Calculated properties

Compound, Symmetry, Case, Theory, Remark, Defect formation energy [eV]
FeScSi, "P4/nmm, no. 129", "neutral scandium self-interstitial (Sc_i), 24-atom cell, from the pure elements", TPSS, doubtful: it includes the strain energy of another functional's geometry, 2.6
TlRbC2O6, "R-3, no. 148", "neutral hydrogen in an interstitial position (H_i), 30-atom cell, from the pure elements", SevenNet-0 (machine-learned potential), -, -0.7
Na2NiSnO4, P2/m, "neutral Na-on-Ni antisite, 32-atom cell, from the pure elements", LDA, doubtful: it includes the strain energy of another functional's geometry, -2.1
ScSbTe, "I4/mmm, no. 139", "neutral antimony vacancy (V_Sb), 30-atom cell, from the pure elements", LDA, doubtful: it includes the strain energy of another functional's geometry, -0.3
Al5Ga2P4As3, "R3m, no. 160", "neutral aluminum on the arsenic site (Al_As) (site 1 of 3), 42-atom cell, from the pure elements", r2SCAN+rVV10, -, 3.9
Zn8Zr3Sc, "P3m1, no. 156", "neutral zirconium vacancy (V_Zr) (next to 1 Sc, 12 Zn and 3 Zr), 36-atom cell, from the pure elements", r2SCAN, -, 1.7
Ga5InN5As, "Cm, no. 8", "neutral nitrogen vacancy (V_N) (site 1 of 5), 36-atom cell, from the pure elements", PET-OMat-S (machine-learned potential), -, 1.4
PdRu3Sc4, "P4/mmm, no. 123", "neutral palladium vacancy (V_Pd), 32-atom cell, from the pure elements", HSE06, doubtful: it includes the strain energy of another functional's geometry, 2.8
Pd6AgSb, P4/mmm, "neutral Sb-on-Ag antisite, 32-atom cell, from the pure elements", PBEsol, -, -1.8
YSc2Cu, Cmcm, "neutral Sc vacancy, 32-atom cell, from the pure elements", HSE06, doubtful: it includes the strain energy of another functional's geometry, 2.1
In3NP2, "Cm, no. 8", "neutral nitrogen vacancy (V_N) (site 1 of 2), 36-atom cell, from the pure elements", SCAN+rVV10, doubtful: it includes the strain energy of another functional's geometry, 1.2
BaLa8Ir4, P-1, "neutral Ir vacancy (site 1 of 2), 26-atom cell, from the pure elements", MACE-MPA-0 (machine-learned potential), -, 2.2
NiBi2PtO6, R3, "neutral H interstitial, 30-atom cell, from the pure elements", PBEsol, -, 0.3
GaPt2Mg, "P4/mmm, no. 123", "neutral platinum vacancy (V_Pt), 32-atom cell, from the pure elements", HSE06, doubtful: it includes the strain energy of another functional's geometry, 2.1
Sn3AlAu4Sr2, "P-4m2, no. 115", "neutral gold vacancy (V_Au) (site 2 of 3), 30-atom cell, from the pure elements", SevenNet-l3i5 (machine-learned potential), -, 0.6
WV4Zr, "F-43m, no. 216", "neutral zirconium on the tungsten site (Zr_W), 24-atom cell, from the pure elements", revTPSS, doubtful: it includes the strain energy of another functional's geometry, 0.2